First-principles data

Calculations on C on O's site in a stack of amorphous Al2O3 between Ru(0001) electrodes (1.3 Å from the electrode's outer plane at interface 1, at a site bonded to 2 Al + 1 Ru, 10.5×10¹³ per cm²) with HSE06 (remark: one site in one model; the defect moves or rebonds away from this site; run without spin) yield a number of electrons the electrode gains from the defect, from Bader analysis of 0.43 and a Bader charge of the C atom of -1.07 e.

With PBEsol, we obtain for H_O in the Mo(110)/a-SiO2/Mo(110) stack with 1.8 excess O per nm² (at interface 1, 1.1 Å away from the last atomic plane of the electrode, bonded to 2×Mo and 1×Si, 8.9×10¹³ cm⁻²) (remark: one site in one model; the defect moves or rebonds away from this site) a number of electrons the electrode gains from the defect, from Bader analysis of 0.01 and a Bader charge of the H atom of -0.41 e.